Simulation summary

iron diboride (Pnma) by r2SCAN → lattice thermal conductivity along a at 300 K by the Boltzmann equation in r2SCAN 50.58 W/(m K), lattice thermal conductivity along b at 300 K by the Boltzmann equation in r2SCAN 57.00 W/(m K), lattice thermal conductivity along c at 300 K by the Boltzmann equation in r2SCAN 51.62 W/(m K), free path beyond which half of the heat is carried at 300 K by the Boltzmann equation in r2SCAN 79.5 nm, mean lattice thermal conductivity with one isotope of each element at 300 K by the Boltzmann equation in r2SCAN 55.85 W/(m K), share of the heat-carrying phonons' scattering that is by four-phonon collisions at 300 K by the Boltzmann equation in r2SCAN 2.0 %
ZnMgSe2 (Pmn21) by r2SCAN+rVV10 → lattice thermal conductivity along a at 300 K by the Boltzmann equation in r2SCAN 13.89 W/(m K), lattice thermal conductivity along b at 300 K by the Boltzmann equation in r2SCAN 12.08 W/(m K), lattice thermal conductivity along c at 300 K by the Boltzmann equation in r2SCAN 12.36 W/(m K), free path beyond which half of the heat is carried at 300 K by the Boltzmann equation in r2SCAN 109.1 nm, mean lattice thermal conductivity with one isotope of each element at 300 K by the Boltzmann equation in r2SCAN 13.40 W/(m K), share of the heat-carrying phonons' scattering that is by four-phonon collisions at 300 K by the Boltzmann equation in r2SCAN 15.0 %